Calculated properties

CuScHfS4 (space group Imma)
functional: r²SCAN
E(VB) − E(VB−1): 0.00 eV

CdSbP (space group No. 5)
functional: r2SCAN+rVV10
E(VB) − E(VB−1): 0.72 eV

K2Li2ThTe4 (space group No. 12)
functional: r2SCAN+rVV10
E(VB) − E(VB−1): 0.01 eV

cinnabar-type mercury(II) selenide (space group No. 154)
functional: r2SCAN+rVV10
E(VB) − E(VB−1): 0.00 eV

Na5HfAs3 (space group No. 14)
functional: r²SCAN
E(VB) − E(VB−1): 0.00 eV

MgCd2ZnSe4 (space group No. 82)
functional: r2SCAN+rVV10
E(VB) − E(VB−1): 0.00 eV

C3S (Ca3SiO5) (space group No. 186)
functional: r²SCAN
E(VB) − E(VB−1): 1.22 eV

antiperovskite Ca3BiN
functional: r²SCAN
E(VB) − E(VB−1): 0.00 eV

PtSnO4 (space group No. 65)
functional: r²SCAN
E(VB) − E(VB−1): 0.96 eV

Fr4RbBr5 (space group No. 71)
functional: r2SCAN+rVV10
E(VB) − E(VB−1): 0.00 eV

CsRe3S4Br2 (space group No. 14)
functional: r2SCAN+rVV10
E(VB) − E(VB−1): 0.00 eV

RbLu(NH2)4 (space group C2/c)
functional: r²SCAN
E(VB) − E(VB−1): 0.00 eV

CsTlSnSe2 (space group C2/m)
functional: r2SCAN+rVV10
E(VB) − E(VB−1): 0.34 eV

Cs3SiTe3 (space group No. 12)
functional: r2SCAN+rVV10
E(VB) − E(VB−1): 0.08 eV

CuNb(PO4)2 (space group No. 11)
functional: r²SCAN
E(VB) − E(VB−1): 0.00 eV

Na3Ca2TaSe6 (space group C2/m)
functional: r2SCAN+rVV10
E(VB) − E(VB−1): 0.00 eV